Simulation summary

According to PBE, wurtzite GaSb [P63mc] (+1.2% biaxial strain in the (0001) plane) has a volume of 30.6 Å³ per atom.